Formula & Symmetry & System & Functional & Result \\
\hline
Ba$_{0.375}$Sr$_{0.625}$Cu$_2$O$_2$ & I4$_1$/amd & substitutionally disordered alloy & HSE06 & theoretical band gap 2.93 eV \\
aragonite-type SrCO$_3$ & - & oxygen vacancy, Wyckoff 8d, x = 0.09, y = 0.03, z = 0.82 & DD-RSH-CAM & transition level above valence band (-1/-2) 8.05 eV; transition level below conduction band (-1/-2) 1.38 eV \\